First-principles data

| Compound | Method | Remark | Migration barrier (along [1-10]) [eV] | Migration barrier (along [11-2]) [eV] |
|---|---|---|---|---|
| migration of the complex of substitutional Si and a vacancy on Ru sites along the Σ3 (111) symmetric tilt grain boundary about [1-10] in CsCl-structured RuAl | DFT-r2SCAN | not checked against measurements; the defect's lowest form includes an antisite, and might come apart; a path might leave an antisite behind | 1.92 | 1.92 |